At the r2SCAN+rVV10 level, the reaction Si-H* + Cu(hfac)(vtms) → Si-Cu(vtms)* + Hhfac (ligand exchange on a hydrogen-ended surface; vtms = vinyltrimethylsilane) on H/Si(100)-(2×1) with one H at each end of every dimer (1.18 nm² cell) shows a zero-point vibrational energy (ZPVE) correction to the adsorption energy prior to reaction of -0.01 eV and a zero-point energy correction to the reaction energy (separated reactants to separated products) of 0.08 eV.